DFT results

bare (111) slab of bixbyite-phase In<sub>2</sub>O<sub>3</sub>, N atom (bonded to 2 C, and to In of the surface) of intact adsorbed pyridine, surface concentration Γ = 0.56 nm⁻² / r2SCAN+rVV10 / minimum bond distance r<sub>min</sub>(N–C): 1.34 Å / maximum N–C bond length: 1.35 Å / adsorbate–substrate bond distance d(N–In): 2.41 Å / height h above the top non-H atom of the adsorbate-free slab: 1.0 Å
aminated (001)-oriented monoclinic HfO<sub>2</sub> with surface densities of 3.8 nm⁻² for bridging NH<sub>2</sub> and 3.8 nm⁻² for bridging OH, N atom (in C8H25N4Sn; bonded to 2 C and Sn; one of 2 alike) of reacted Sn(NMe2)4 (turned into C8H25N4Sn (with H from the slab, on Hf and N)), surface concentration Γ = 0.95 nm⁻² / r2SCAN+rVV10 (remark: the surface is metastable, as it has a lower form; other products may be lower) / minimum bond distance r<sub>min</sub>(N–C): 1.44 Å / maximum N–C bond length: 1.45 Å / internuclear distance of the nitrogen-tin bond: 2.08 Å / height h above the top non-H atom of the adsorbate-free slab: 3.6 Å
pristine C54 TiSi<sub>2</sub>(001), N atom (bonded to 2 C and Sn; one of 2 alike) of intact adsorbed Sn(NMe2)4, surface concentration Γ = 0.64 nm⁻² / r2SCAN+rVV10 (remark: the thin slab distorts; the surface is metastable, as it has a lower form; partly dissociated, with a bond stretched by over 18%; at best metastable, as a reacted form is lower) / minimum bond distance r<sub>min</sub>(N–C): 1.44 Å / maximum N–C bond length: 1.45 Å / internuclear distance of the nitrogen-tin bond: 2.08 Å / height h above the top non-H atom of the adsorbate-free slab: 3.7 Å
α-cristobalite SiO2(101) with 4.9 single silanols per nm², N atom (in C2H6GaN; bonded to 2 C and Ga; accepting an H bond from O) of the adsorbed product of the step O-Ga(NMe2)2* + H → O-Ga(NMe2)* + HNMe2 (earlier: Ga(NMe2)3 monomer binds at O-H and loses NMe2 as HNMe2), coverage 0.61 per nm² / r2SCAN+rVV10 (remark: the product may have lower forms) / minimum bond distance r<sub>min</sub>(N–C): 1.46 Å / maximum N–C bond length: 1.47 Å / internuclear distance of the nitrogen-gallium bond: 1.93 Å / H···acceptor distance of the hydrogen bond accepted from O: 1.59 Å / height h above the top non-H atom of the adsorbate-free slab: 1.5 Å
distorted, bare (100) slab of cubic TaN, N atom (in C6H18N3Sn; bonded to 2 C and Sn) of reacted Sn(NMe2)4 (split into C6H18N3Sn (on Ta) and C2H6N (on Ta)), surface concentration Γ = 0.65 nm⁻² / r2SCAN+rVV10 (remark: the thin slab distorts; the surface is metastable, as it has a lower form; other products may be lower) / minimum bond distance r<sub>min</sub>(N–C): 1.44 Å / maximum N–C bond length: 1.45 Å / internuclear distance of the nitrogen-tin bond: 2.05 Å / height h above the top non-H atom of the adsorbate-free slab: 4.0 Å
amorphous Al2O3 with 7.2 OH per nm², N atom (bonded to 2 C and Hf, and to Al of the surface) of intact adsorbed Hf(NEtMe)4, coverage 0.45 per nm² / r2SCAN+rVV10 (remark: one small patch, and a learned potential made the glass; the surface is metastable, as it has a lower form; at best metastable, as a reacted form is lower) / minimum bond distance r<sub>min</sub>(N–C): 1.48 Å / maximum N–C bond length: 1.49 Å / internuclear distance of the nitrogen-hafnium bond: 2.28 Å / adsorbate–substrate bond distance d(N–Al): 1.97 Å / height h above the top non-H atom of the adsorbate-free slab: 0.1 Å
bare W(110), N atom (in C2H5N; bonded to 2 C, and to 2 W of the surface) of the adsorbed product of the step NMe2* → MeN=CH2* + H* (earlier: NMe2 is adsorbed alone), coverage 0.88 per nm² / r2SCAN+rVV10 (remark: the product may have lower forms) / minimum bond distance r<sub>min</sub>(N–C): 1.46 Å / maximum N–C bond length: 1.47 Å / shortest N(adsorbate)–W(surface) bond length: 2.10 Å / longest adsorbate–surface N–W bond: 2.22 Å / height h above the top non-H atom of the adsorbate-free slab: 1.7 Å
hydroxylated (001) surface of monoclinic ZrO<sub>2</sub> with 7.5 bridging OH groups per nm², N atom (in C7H11HfN; bonded to 2 C and Hf, and to Zr of the surface) of the adsorbed product of the step O-H* + O-Hf(C5H5)(NMe2)2* → (O)2Hf(C5H5)(NMe2)* + HNMe2 (earlier: HfCp(NMe2)3 binds at O-H and loses NMe2 as HNMe2), surface concentration Γ = 0.93 nm⁻² / r2SCAN+rVV10 (remark: the product may have lower forms) / minimum bond distance r<sub>min</sub>(N–C): 1.46 Å / maximum N–C bond length: 1.47 Å / internuclear distance of the nitrogen-hafnium bond: 2.23 Å / adsorbate–substrate bond distance d(N–Zr): 2.45 Å / height h above the top non-H atom of the adsorbate-free slab: 1.3 Å